r2SCAN+U gives Cs₄NiO₄ (space group I-4) (remark: the magnetic order is undecided) a net magnetization of 0.2 μ_B/atom.